When FeMn₃PtNi₄ (Imm2) is calculated with BEEF-vdW (remark: not the ground state; doubtful: it includes the strain energy of another functional's geometry), the formation energy is -0.03 eV/atom.